r²SCAN predicts that AlIn$_3$N$_8$Sc$_2$Y$_2$ [#3] has an energy of formation of -1.07 eV per atom.
GGA-PBE predicts that rock-salt HfN [Fm-3m] has an energy of formation of -1.66 eV per atom. As measured, HfN (Fm-3m) has a formation enthalpy of -369.4 kJ/mol (NaCl type).
r²SCAN predicts that CuHf$_2$Pt [#123] has an energy of formation of -0.59 eV per atom.
r²SCAN predicts that Cl$_5$KSn$_2$ [#140] has an energy of formation of -1.45 eV per atom.